## CsCl-type iron monosilicide
DFT (PBE) results
remark: doubtful: it includes the strain energy of another functional's geometry
relative energy vs. the P213 polymorph: 28.30 meV atom⁻¹

## manganese silicide (P6_3/mmc), input structure: wurtzite (B4)
DFT-LDA results
remark: doubtful: it includes the strain energy of another functional's geometry
relative energy vs. the P213 polymorph: 911.4 meV atom⁻¹

## cobalt monosilicide (Fm-3m)
DFT (PBE) results
remark: doubtful: it includes the strain energy of another functional's geometry
relative energy vs. the P213 polymorph: 703.6 meV atom⁻¹

## nickel monosilicide (Fm-3m)
DFT (PBEsol) results
remark: doubtful: it includes the strain energy of another functional's geometry
relative energy vs. the P213 polymorph: 469.9 meV atom⁻¹